DFT results

When gas-phase ligand exchange between CuI and Zn(C2H5)2 to form Cu(C2H5) and Zn(C2H5)I is calculated with ωB97X-D3(BJ), the ΔS_rxn at 298 K and 1 bar is 6.7 J/(mol K) and the ΣZPE(products) − ΣZPE(reactants) is 0.1 kJ mol⁻¹.

We ran ωB97X-D3(BJ) on the gas-phase protolysis Sc(N(CH3)2)3 + HCl → Sc(N(CH3)2)2Cl + HN(CH3)2 and found that its ΔS_rxn at 298 K and 1 bar is 29.2 J/(mol K) and its ΣZPE(products) − ΣZPE(reactants) is 16.4 kJ mol⁻¹.

We ran ωB97X-D3(BJ) on the oxidative addition Ir(CH2CHCH2)(CO)2(g) + SiH2Cl2(g) → IrH(CH2CHCH2)(SiHCl2)(CO)2(g) and found that its ΔS_rxn at 298 K and 1 bar is -173.7 J/(mol K) and its ΣZPE(products) − ΣZPE(reactants) is 6.7 kJ mol⁻¹.

We ran ωB97X-D3(BJ) on gas-phase ligand exchange between GeCl4 and SiH(CH3)3 to form GeHCl3 and SiCl(CH3)3 and found that its ΔS_rxn at 298 K and 1 bar is 12.4 J/(mol K) and its ΣZPE(products) − ΣZPE(reactants) is 0.7 kJ mol⁻¹.

We ran ωB97X-D3(BJ) on gas-phase ligand exchange between PtCl2(CO)2 and SiH2Cl2 to form PtHCl(CO)2 and SiHCl3 and found that its ΔS_rxn at 298 K and 1 bar is 8.9 J/(mol K) and its ΣZPE(products) − ΣZPE(reactants) is 0.4 kJ mol⁻¹.

When the gas-phase reaction Al(CH3)3 + SiH(OSiH3)3 → Al(Si(OSiH3)3)(CH3)2 + CH4 (second reactant: a molecular model of a hydride; surface modeled: silica) is calculated with ωB97X-D3(BJ) (remark: the new group bends back onto the metal, which a surface may not allow), the ΔS_rxn at 298 K and 1 bar is -30.0 J/(mol K) and the ΣZPE(products) − ΣZPE(reactants) is 5.1 kJ mol⁻¹.

When the gas-phase reaction between ZrCl4 and atomic H yielding ZrCl3 and HCl by abstraction is calculated with ωB97X-D3(BJ), the ΔS_rxn at 298 K and 1 bar is 51.3 J/(mol K) and the ΣZPE(products) − ΣZPE(reactants) is 13.3 kJ mol⁻¹.

When gas-phase ligand exchange between BBr3 and AlCl3 to form BBr2Cl and AlBrCl2 is calculated with ωB97X-D3(BJ), the ΔS_rxn at 298 K and 1 bar is 18.0 J/(mol K) and the ΣZPE(products) − ΣZPE(reactants) is 0.5 kJ mol⁻¹.

We ran ωB97X-D3(BJ) on the gas-phase reaction MoOF4 + Si(CH3)(OSiH3)3 → Mo(OSi(OSiH3)3)(CH3)F4 (second reactant: a molecular model of a methyl; surface modeled: a low-k organosilicate) and found that its ΔS_rxn at 298 K and 1 bar is -185.8 J/(mol K) and its ΣZPE(products) − ΣZPE(reactants) is 6.3 kJ mol⁻¹.

When the gas-phase reaction Al(CH3CH(CH3)O)(CH3)2 + SiH(OSiH3)3 → AlH(CH3CH(CH3)O)(CH3) + Si(CH3)(OSiH3)3 (second reactant: a molecular model of a hydride; surface modeled: silica) is calculated with ωB97X-D3(BJ), the ΔS_rxn at 298 K and 1 bar is -21.0 J/(mol K) and the ΣZPE(products) − ΣZPE(reactants) is -1.4 kJ mol⁻¹.

When the gas-phase oxidative addition RhCp(CO) + H2O → RhHCp(OH)(CO) is calculated with ωB97X-D3(BJ), the ΔS_rxn at 298 K and 1 bar is -151.6 J/(mol K) and the ΣZPE(products) − ΣZPE(reactants) is 6.5 kJ mol⁻¹.

When the gas-phase reaction HCl + Si(NH2)(OSiH3)3 → NH3 + SiCl(OSiH3)3 (second reactant: a molecular model of an amino group on oxide; surface modeled: silicon oxynitride) is calculated with ωB97X-D3(BJ), the ΔS_rxn at 298 K and 1 bar is 9.9 J/(mol K) and the ΣZPE(products) − ΣZPE(reactants) is 7.6 kJ mol⁻¹.

When the oxidative addition IrCl(CO)2(g) + Si2H6(g) → Ir(SiH3)2Cl(CO)2(g) is calculated with ωB97X-D3(BJ), the ΔS_rxn at 298 K and 1 bar is -178.2 J/(mol K) and the ΣZPE(products) − ΣZPE(reactants) is 7.5 kJ mol⁻¹.

When the gas-phase ligand exchange SiHCl3 + BCl3 → SiCl4 + BHCl2 is calculated with ωB97X-D3(BJ), the ΔS_rxn at 298 K and 1 bar is -4.5 J/(mol K) and the ΣZPE(products) − ΣZPE(reactants) is 0.8 kJ mol⁻¹.

We ran ωB97X-D3(BJ) on WOCl4 + N2H4 → W(NH2NH)(OH)Cl4 (addition, gas phase) and found that its ΔS_rxn at 298 K and 1 bar is -172.9 J/(mol K) and its ΣZPE(products) − ΣZPE(reactants) is 6.8 kJ mol⁻¹.

When the gas-phase insertion NiCl2 + SiH2 → Ni(SiH2Cl)Cl is calculated with ωB97X-D3(BJ) (remark: a species has a lower, rearranged form; the bond is only partly broken in the product), the ΔS_rxn at 298 K and 1 bar is -151.0 J/(mol K) and the ΣZPE(products) − ΣZPE(reactants) is 16.8 kJ mol⁻¹.